First-principles data

MgZrZn2 [P4/mmm], (110) surface, 4.4 Å film; HSE06; work function: 3.38 eV
Mg-La compound Mg3La, film, in (0001) orientation,, about 8 Å thick; SCAN+rVV10; work function: 3.31 eV
YNi4Sb2 (yttrium nickel antimonide) [P4_2/mnm, #136], (100) facet, 11.1 Å film; optPBE-vdW (remark: doubtful: the cells may differ in a second way, such as a distortion that only some of them made, so their differences needn't come from the stated change); work function: 4.19 eV
WTi3Mo2C6 [C2/m], (100) surface, 9.2 Å film; r²SCAN+SOC; work function: 3.93 eV
CeH2O6P2, substitutional lanthanum impurity at the cerium site in a sheet, 1 in 4; r2SCAN; work function: 7.20 eV
Ca-Pd-In-Sn compound Ca2Pd4InSn [P-3m1, #164], (10-10) facet, 7.9 Å film; HSE06; work function: 3.39 eV
NbV2C [Cmcm], (010) surface, 8.8 Å film; optB88-vdW; work function: 4.05 eV
Ti-Ru-Ga compound Ti4Ru5Ga [P4/mmm, #123], (110) facet, 8.6 Å film; r2SCAN; work function: 4.57 eV